First-principles data

Mg3RuPd2Sn3 [P-62m] was studied in HSEsol, where its density of states within about 0.4 eV of the Fermi level equals 0.325 states/eV per atom. Within DFT-LDA, Ga_Pt in rhombohedral Sr4Pt2Au [No. 166] (Ga doping level: 25%) is found to have a density of states within about 0.4 eV of the Fermi level of 0.610 states/eV per atom. Si_C in tetragonal Ti2C [No. 141] (1 out of 8) was studied in HSE12s, where its density of states within about 0.4 eV of the Fermi level equals 0.401 states/eV per atom. Within r2SCAN meta-GGA, Ni substituting for Pd (site 2 of 2) in CoPd3 [I4/mmm] (1 in 24) is found to have a density of states within about 0.4 eV of the Fermi level of 0.929 states/eV per atom, a spin polarisation near the Fermi level of -52.59 %, a net spin moment of the cell of 24.58 μB and a largest spin moment on one atom of 2.348 μB.